Calculated properties

Compound; Case; Method; Remark; Result
the gas-phase protolysis Ti(CH3)2Cp2 + HI → Ti(CH3)2CpI + CpH; -; PW6B95-D3(BJ)//ωB97X-D3(BJ); the same calculation in ωB97M-V missed its lab check on activation energies; H(TS) − ΣH(isolated starting reactants) at 298 K for step 1 of 2 on the singlet path 87.5 kJ mol⁻¹
gas-phase ligand transfer Ir(acac)(CO)2 + AlH(CH3)2 -> IrH(CO)2 + Al(acac)(CH3)2; acac: acetylacetonate; ωB97M-V//ωB97X-D3(BJ); "not checked against measurements; a lower saddle may exist"; H(TS) − ΣH(isolated starting reactants) at 298 K for step 2 of 2 on the singlet path -133.1 kJ mol⁻¹
gas-phase ligand exchange PtH2(CH3)Cp + BH3 → PtH3Cp + BH2CH3; -; ωB97M-V//ωB97X-D3(BJ); "not checked against measurements; a lower saddle may exist; part of the path wasn't followed, so the barrier may be higher"; enthalpy barrier at 298 K for the singlet channel relative to the free reactants 66.1 kJ mol⁻¹
gas-phase ligand exchange MoCp2Cl2 + SiH3N(CH3)2 → Mo(N(CH3)2)Cp2Cl + SiH3Cl; -; PBE0-D3(BJ)//ωB97X-D3(BJ); "not checked against measurements; part of the path wasn't followed, so the barrier may be higher"; H(TS) − ΣH(isolated starting reactants) at 298 K for step 1 of 2 on the singlet path 140.4 kJ mol⁻¹
reaction Mo(C3H5)(C5H5)(CO)2 + GeH4 → MoH(C5H5)(CO)2 + GeH3CH2CHCH2 in the gas phase; -; PBE0-D3(BJ)//ωB97X-D3(BJ); not checked against measurements; H(TS) − ΣH(isolated starting reactants) at 298 K for step 2 of 2 on the singlet path 159.9 kJ mol⁻¹
the gas-phase ligand exchange IrF6 + In(CH3)3 → Ir(CH3)F5 + In(CH3)2F; -; r2SCAN-D4//ωB97X-D3(BJ); "not checked against measurements; DFT didn't confirm the whole path; strong spin-orbit coupling is left out"; transition-state enthalpy (298 K, quartet, step 2 of 2) relative to infinitely separated reactants -82.0 kJ mol⁻¹
the gas-phase ligand exchange Rh(acac)(cod) + SiCl4 → Rh(cod)Cl + SiCl3OC(CH3)(CHC(CH3)(O)); acac: acetylacetonate, cod: 1,5-cyclooctadiene; r2SCAN-D4//ωB97X-D3(BJ); not checked against measurements; H(TS) − ΣH(isolated starting reactants) at 298 K for step 1 of 2 on the singlet path 51.6 kJ mol⁻¹
the gas-phase oxidative addition Pt(CH3)2 + SiHCl3 → PtH(SiCl3)(CH3)2; -; r2SCAN-D4//ωB97X-D3(BJ); the same calculation in ωB97M-V missed its lab check on activation energies; H(TS) − ΣH(isolated starting reactants) at 298 K for step 2 of 2 on the singlet path -113.3 kJ mol⁻¹
oxo-transfer reaction RhH(PF3)3 + N2O → RhH(O)(PF3)3 + N2 in the gas phase; -; PW6B95-D3(BJ)//ωB97X-D3(BJ); "the same calculation in ωB97M-V missed its lab check on activation energies; a far lower saddle may exist"; enthalpy change from the isolated reactants to the transition state of step 2 of 2 on the S = 1 surface at 298 K 178.5 kJ mol⁻¹